Simulation summary

| Formula | Symmetry | Theory | Density [g/cm³] | Energy above competing phases [meV/atom] |
|---|---|---|---|---|
| zinc cyanamide | C2/c | r2SCAN+D4 | 3.51 | 40 |